Formula, Space group, Case, Method, Result
zinc-blende Si0.5Ge0.5, -, -, DFT (PBEsol), volume per atom 21.4 Å³ per atom
GeSe2, I-42d, "neutral Ge vacancy defect, Ge-rich case, periodic cell with 24 atoms", MACE-MPA-0 (machine-learned potential), ΔEf 2.21 eV
Ge3Mg2O8, -, "(100) film, ~10 Å thick, indexed on the ordered crystal's axes, outermost Mg replaced by Sn", DFT (PBEsol), electron affinity (EA) 2.77 eV
L12 PtNi3, Pm-3m, "(111) surface, 8.4 Å film", PET-OMat-S (machine-learned potential), E_surf 1.83 J/m2